[r2SCAN+rVV10] amorphous phase of SiO2, reaction Si-O + H2O → Si-OH + H-O of one molecule with one Si-O bond, one typical site, d(Si–O) = 1.63 Å, ∠Si–O–Si = 126°, attacked Si coordination 4 O, leaving O coordination 2 Si, molecule not yet present (remark: a learned potential made the glass): Bader charge of the attacked Si = 3.26 e, Bader charge of the leaving O = -1.63 e
[PBE0-D3(BJ)] gaseous InMe2(CF3): dipole moment = 3.60 D, HOMO energy = -7.59 eV, theoretical HOMO-LUMO gap = 6.03 eV, zero-point energy = 219.5 kJ/mol, standard entropy at 298 K = 451 J/(mol K), harmonic wavenumber of the strongest infrared band = 1057 cm-1
[B2GP-PLYP-D3(BJ)//ωB97X-D3(BJ)] gas-phase dissociative ionization e⁻ + Si(vinyl)F → Si(vinyl) + F⁺ + 2 e⁻ (remark: not checked against measurements): thermochemical threshold energy at 0 K = 23.64 eV
[ωB97M-V/SMD//B3LYP-D4] aqueous cleavage of the Si-O bond of Si(CH2SiH3)(OH)2-OSiH3 (a cluster model of a low-k film or a silane's monolayer) by H3PO4, 1 M etchant, 3 more waters treated explicitly, associative channel (remark: this method missed its lab check): electronic energy of the reactant complex relative to the separated reactants = -50.8 kJ/mol, electronic energy of the first transition state relative to the separated reactants (Si-O forms) = -12.0 kJ/mol, electronic energy of the first intermediate relative to the separated reactants (adduct) = -14.2 kJ/mol, electronic energy of the second transition state relative to the separated reactants (H transfer) = -4.9 kJ/mol, electronic energy of the second intermediate relative to the separated reactants (adduct) = -14.3 kJ/mol, electronic energy of the third transition state relative to the separated reactants (Si-O breaks and 2 H transfers) = 20.0 kJ/mol
[r2SCAN+rVV10] wurtzite-type AlN with zinc substituted on 12.5% and tungsten on 4.17% of the cation sites, cell and ions relaxed to zero stress, single Al40Zn6W2N48 SQS cell: longitudinal sound speed along c at open circuit = 9.28 km/s
[HSE06-D3//r2SCAN+rVV10] SiCl4 on clean GaAs(110), coverage 0.74 per nm², reacted: split into SiCl3 (on As) and Cl (on Ga), 1 Si-Cl bond opened (remark: the same calculation in r2SCAN+rVV10 missed its lab check; other products may be lower): reactive adsorption energy from the gas (negative if exothermic) = -1.60 eV
[transition-state theory on optB88-vdW//r2SCAN+rVV10] amorphous HfO2 with 6.7 OH per 100 Å² of surface, reaction O-H* + HfCp(NMe2)3 → O-Hf(C5H5)(NMe2)2* + HNMe2 (HfCp(NMe2)3 = (cyclopentadienyl)tris(dimethylamido)hafnium) at a full inhibitor layer of HCOOH (bound by HCOOH + OH* → CHO2* + H2O; 6.7 per nm²), less one molecule per cell,, 1.19 nm² periodic slab, gas held at 10 Pa (remark: not checked against measurements; a lower path may exist; a surface atom is drawn up, over an unknown barrier; from a constrained structure, not a true saddle; one patch of a glass that a learned potential made; other bonds change too; the top may be a constrained point on the way into the layer; with estimated vibrations): log10 of the rate constant of the reaction from the adsorbed state in s⁻¹ (250 °C) = -12.5
[DD-PBE0] H interstitial in amorphous Ga-Zn-O (Ga:Zn = 1:5), S2 (150-atom structural model) (remark: a learned potential made the glass; not checked against measurements): transition level below conduction band (+1/-1, between each charge's most stable site, counting only the hydride at -1) = 0.10 eV, transition level below conduction band (+1/-1, between each charge's most stable site) = 0.10 eV